Computed values

Compound & Space group & Method & Mean Bader basin volume (Cs) [Å³] & Mean Bader basin volume (In) [Å³] & Mean Bader basin volume (Np) [Å³] & Mean Bader basin volume (Br) [Å³] \\
\hline
Cs2InNpBr6 & Pmmn & r2SCAN+U & 42.4 & 31.6 & 21.9 & 43.6 \\